| Compound | Case | Method | Remark | Effective Hubbard correlation energy U of the defect at charge -1 [eV] |
|---|---|---|---|---|
| O_i near the SiO<sub>2</sub>/Si(001) interface at a biaxial strain of ε = −1.5% | 0.1 Å from interface 1 into the Si, q = 0: bonded to 2 Si, q = -2: bonded to 2 Si | TASK | one site in one model; its rebonding leaves an atom further out short of a bond; the same calculation in HSE06 missed its lab check | -2.78 |